DFT results

We ran GGA-PBEsol on a lone Zn adatom at a square-microfaceted A step on Ag(111) (remark: the same calculation in r2SCAN+rVV10 missed its lab check on barriers) and found that its hopping barrier on the upper terrace is 0.075 eV, its hopping barrier along the step's foot is 0.332 eV, its barrier for descending the step by a hop, from its upper edge is 0.210 eV, its Ehrlich-Schwoebel barrier by a hop (descent saddle less terrace saddle) is 0.132 eV, its barrier for descending the step by exchange, from its upper edge is 0.261 eV and its Ehrlich-Schwoebel barrier by exchange (descent saddle less terrace saddle) is 0.184 eV.
We ran GGA-PBEsol on an adsorbed Zr monomer at a type-B step (triangular microfacet) on Au(111) (remark: the same calculation in r2SCAN+rVV10 missed its lab check on barriers) and found that its hopping barrier on the upper terrace is 0.110 eV.
When an adsorbed Ta monomer at a type-B step (triangular microfacet) on Ru(0001) is calculated with GGA-PBEsol (remark: the same calculation in r2SCAN+rVV10 missed its lab check on barriers), the hopping barrier on the upper terrace is 0.515 eV, the hopping barrier along the step's foot is 0.684 eV, the barrier for descending the step by a hop, from its upper edge is 0.752 eV, the Ehrlich-Schwoebel barrier by a hop (descent saddle less terrace saddle) is 0.436 eV, the barrier for descending the step by exchange, from its upper edge is 0.571 eV and the Ehrlich-Schwoebel barrier by exchange (descent saddle less terrace saddle) is 0.254 eV.